DFT results

* CaF2-type cobalt disilicide: PET-OMat-S (machine-learned potential) shear modulus (Hill average) 79.46 GPa, Young's modulus (Hill average) 207.5 GPa, elastic constant C11 253.6 GPa, elastic constant C12 139.9 GPa, elastic constant C44 99.45 GPa, Poisson's ratio (Hill average) 0.306 [experimental value: Young's modulus = 160 GPa, C11 = 225 GPa (single crystal, 298 K, ultrasonic), C12 = 138 GPa (single crystal, 298 K, ultrasonic), C44 = 84 GPa (single crystal, 298 K, ultrasonic)]